{"formula": "(101) tetragonal Rb2TeCl6 surface", "sg": "I4/m, No. 87", "case": "11.8 Å thick", "xc": "HSE06", "calculated smallest direct gap [eV]": 3.699}
{"formula": "(10-10) hexagonal Sc3Pd2In3 surface", "sg": "P-62m, No. 189", "case": "12.8 Å thick", "xc": "PBEsol", "γ_surf [J/m2]": 1.60}
{"formula": "orthorhombic Fe3CoB2", "sg": "Fmm2, No. 42", "xc": "r2SCAN", "mean atomic volume [A^3/atom]": 9.0}
{"formula": "(001) monoclinic Mg2La8In surface", "sg": "C2/m, No. 12", "case": "22.8 Å thick", "xc": "HSE06", "electron work function [eV]": 2.96}
{"formula": "tetragonal MnGa5", "sg": "I4/mcm, No. 140", "case": "Ge-for-Ga substitution (Ge_Ga) (9-fold site), 1/20 substitution", "xc": "r2SCAN+rVV10", "density of states N(E) averaged over approximately EF ± 0.4 eV [states/eV per atom]": 0.426, "DOS spin polarization near EF [%]": -48.12, "largest local magnetic moment (spin contribution) [μB]": 2.801}
{"formula": "cubic TaRuNi4", "sg": "F-43m, No. 216", "xc": "r2SCAN", "lattice parameter a [Å]": 6.599}
{"formula": "betaII-Li2FeSiO4", "case": "Cu-for-Fe substitution (Cu_Fe), 1/4 substitution", "xc": "r2SCAN+rVV10", "M_tot per cell [μB]": 13, "largest local magnetic moment (spin contribution) [μB]": 3.604}
{"formula": "hexagonal Au3Ag2In3", "sg": "P6_3/mcm, No. 193", "xc": "r2SCAN", "density of states N(E) averaged over approximately EF ± 0.4 eV [states/eV per atom]": 0.268}
{"formula": "Li3SbO4", "sg": "P2/c", "xc": "HSE06", "avg. distance from Sb to its 4 NNs [Å]": 1.968}
{"formula": "(001) orthorhombic Cu2InSn surface", "sg": "Pmmn, No. 59", "case": "14.2 Å thick", "xc": "PBEsol", "electron work function [eV]": 3.98}
{"formula": "(100) tetragonal CaScTiPt2 surface", "sg": "I-4m2, No. 119", "case": "8.7 Å thick", "xc": "HISS", "electron work function [eV]": 3.33}
{"formula": "cubic Ta3Ni", "sg": "Pm-3n, No. 223", "case": "Sc-for-Ta substitution (Sc_Ta), 1/24 substitution", "xc": "r2SCAN", "density of states N(E) averaged over approximately EF ± 0.4 eV [states/eV per atom]": 0.850}
{"formula": "tetragonal HfNb2Mo", "sg": "P4/mmm, No. 123", "case": "vanadium-for-Nb substitution, 1/16 substitution", "xc": "r2SCAN+rVV10", "density of states N(E) averaged over approximately EF ± 0.4 eV [states/eV per atom]": 1.117}
{"formula": "Ti5Nb2", "sg": "C2/c", "case": "(001) surface, 8.0 Å film", "xc": "HSE06", "remark": "doubtful: it includes the strain energy of another functional's geometry", "γ_surf [J/m2]": 2.28}
{"formula": "tetragonal Mg2ZrTiO6", "sg": "P4mm, No. 99", "case": "In-for-Ti substitution (In_Ti), 1/4 substitution", "xc": "SCAN+rVV10", "remark": "doubtful: it includes the strain energy of another functional's geometry", "substitution energy E_sub [eV]": 7.69}
{"formula": "(010) monoclinic InGa2Al2P5 surface", "sg": "Cm, No. 8", "case": "5.9 Å thick", "xc": "HISS", "calculated smallest direct gap [eV]": 1.685}